DFT results

r2SCAN+rVV10 predicts that pseudomorphic Ag on Nb(110) (2 monolayers) has a WF of 4.12 eV, a d<sub>min</sub>(first layer–Nb_sub) of 2.87 Å, an atoms-in-molecules (AIM) charge per atom of the first layer of -0.26 e, a layer-resolved Hirshfeld spin moment per atom of the top layer, absolute value of 0.00 μ_B and a d-band centre of the outermost atomic layer, referenced to the Fermi energy of -4.40 eV.